Calculated properties

When a Zn atom (bonded to 3 O; to 4 O without the defect; 2.35 Å from the defect) at an O vacancy holding one H (charge +1; as H on metal; the missing O was bonded to 1 Ga and 3 Zn; nearest metals Ga at 1.8 Å, Zn at 2.0 Å, Zn at 2.3 Å, Zn at 3.1 Å and Ga at 3.4 Å) in amorphous Ga-Zn oxide (Ga:Zn = 1:2) is calculated with LAK on r2SCAN geometries (remark: such values missed their lab check; a learned potential made the glass; includes a lasting rearrangement of the glass), the quadrupole coupling C_Q of ⁶⁷Zn is 49.6 MHz.